{"compound": "ring-C6 adsorbed on Ru(10-15)", "system": "ring-C6: a ring of bare carbon atoms", "method": "rev-vdW-DF2", "shortest C–Ru bond length between adsorbate and surface [angstrom]": 2.11, "longest C-C bond length in the adsorbate [angstrom]": 1.50}
{"compound": "adsorbed COS on clean RuAl(110)", "system": "not dissociated, surface concentration 1.00E14 cm-2", "method": "vdW-DF2", "remark": "at best metastable, as a reacted form is lower in r2SCAN+rVV10", "shortest bond from adsorbate C to surface Ru [angstrom]": 2.03}
{"compound": "Ru(EtCp)2 adsorbed on Ru/Si-terminated CsCl-type RuSi(110)", "method": "rev-vdW-DF2", "shortest C–Ru bond length between adsorbate and surface [angstrom]": 2.52, "longest C-C bond length in the adsorbate [angstrom]": 1.53, "maximum Ru-C bond length within the adsorbate [angstrom]": 2.21}